DFT results

hexagonal Lu2ZnSe4 [P63mc] was studied in hybrid DFT (HSE06), where its calculated energy band gap equals 1.7 eV. ZrNb2C2 [R-3m] was studied in DFT (r2SCAN), where its calculated energy band gap equals 0.0 eV. Within DFT (r2SCAN), orthorhombic ErScS3 [Pnma] (remark: 4f levels left out) is found to have a calculated energy band gap of 2.1 eV. monoclinic Li3TlF6 [P21/c] was studied in r²SCAN+rVV10, where its calculated energy band gap equals 4.0 eV. Sr3Al2N4 [Pnna] was studied in DD-RSH-CAM with spin-orbit coupling, where its calculated energy band gap equals 3.5 eV. orthorhombic PbSe [Cmcm] was studied in hybrid DFT (HSE06), where its calculated energy band gap equals 1.2 eV. In experiments on PbSe (cubic, Fm-3m), the band gap is 0.27 eV (300 K). Within DFT (PBEsol), LiTiPt2 [Fm-3m] is found to have a calculated energy band gap of 0.0 eV. Within DFT (r2SCAN), monoclinic Hf7Ge16OsO48 [P2] is found to have a calculated energy band gap of 0.8 eV. Lu2MgAl4HfO12 [Pm] was studied in hybrid DFT (HSE06), where its calculated energy band gap equals 6.9 eV. Within hybrid DFT (HSE06), FeSc15O24 [R-3] is found to have a calculated energy band gap of 4.0 eV. Within hybrid DFT (HSE06), tetragonal Ni2Cu2Zn3Ge [P4/mmm] is found to have a calculated energy band gap of 0.0 eV. Zn2PtO4 [P1] was studied in hybrid DFT (HSE06), where its calculated energy band gap equals 2.7 eV.